Formula	Space group	System	Theory	Result
hexagonal Ba3C	P63/mcm, No. 193	+1% biaxial strain in the (0001) plane	RPBE	average DOS within approximately ±0.2 eV of the Fermi level 0.717 states/eV per atom; strain energy per atom 1.051 meV/atom; average in-plane stress (σxx + σyy)/2 (tensile > 0) 0.342 GPa
tetragonal In2PAs	P-4m2, No. 115	-	GGA-PBEsol	Hill shear modulus 28.98 GPa; E_Hill 74.85 GPa; single-crystal elastic constant C11 105.2 GPa; single-crystal elastic constant C12 28.21 GPa; single-crystal elastic constant C13 46.83 GPa; single-crystal elastic constant C33 84.08 GPa